According to a mean-field microkinetic model on optB88-vdW//rev-vdW-DF2 (worse than guessing on published processes), thermal (plasma-free) ALD of Mo on Mo(321), Mo(CO)6 + H2O chemistry (doses: 10 Pa for 2 s then 100 Pa for 10 s, with 5 s purges) (remark: this model missed its lab check; every site acts as a step edge in the model; the model has no sink for the precursor's carbon, so any that stays limits growth; saturation is unsure, as dense layers rebuild the surface; unlimited, CVD-like growth from an endless supply of gas, with solid C favoured; the precursor alone deposits more if its residues can form a compound) has a net Mo growth per cycle (100 °C) of 0.32 atoms/nm² and a net Mo growth per cycle (200 °C) of 790 atoms/nm². At the a mean-field microkinetic model on rev-vdW-DF2 (worse than guessing on published processes) level, MoOCl4/SiH3CH3 thermal ALD of MoSi2 (MoOCl4 dosed first) on Si-terminated t-MoSi2(112) (t = tetragonal) (doses: 10 Pa for 2 s then 100 Pa for 10 s, with 5 s purges) (remark: this model missed its lab check; some by-products' volatility is assumed; saturation is unsure, as dense layers rebuild the surface; no growth of MoSi2, with solid SiO2 favoured; that may be false, as this functional puts deposition too far uphill) shows a net Mo growth per cycle (400 °C) of 0.00 atoms/nm² and a net Si growth per cycle (400 °C) of 0.00 atoms/nm².